{"compound": "In2O3 in the amorphous state", "system": "72 In atoms, pristine, quenched model 6", "method": "LAK on r²SCAN geometries", "remark": "such values missed their lab check, which had only other elements; a learned potential made the glass", "avg. ¹¹⁵In QCC magnitude (C_Q, all sites) [MHz]": 189, "mean absolute ¹¹⁵In quadrupolar coupling constant C_Q over the 3 sites coordinated by 4 O atoms [MHz]": 227, "mean absolute ¹¹⁵In quadrupolar coupling constant C_Q over the 25 sites coordinated by 5 O atoms [MHz]": 204, "mean absolute ¹¹⁵In quadrupolar coupling constant C_Q over the 43 sites coordinated by 6 O atoms [MHz]": 179}
{"compound": "amorphous oxide of In and Zn in the atomic ratio 1:5", "system": "pristine structure", "method": "DFT-r2SCAN", "remark": "such values missed their lab check, which had only other elements; a learned potential made the glass", "mean absolute ¹¹⁵In quadrupolar coupling constant C_Q averaged over 6 quenched samples [MHz]": 182, "¹¹⁵In NMR quadrupolar coupling C_Q (mean absolute value, minimum over 6 melt-quench models) [MHz]": 143, "maximum over 6 quenched structures of the average absolute quadrupolar coupling C_Q for ¹¹⁵In [MHz]": 209, "1σ scatter of the mean absolute C_Q = e²qQ/h of ¹¹⁵In over 6 quenched samples [MHz]": 23}